Computed values

With the Bethe-Salpeter equation for an X-ray absorption spectrum (on r2SCAN's bands), we obtain for Sc₂MoO₆ in P4₂/mnm a σ_abs at the first O K-edge XAS peak (BSE) of 1.72 Mb.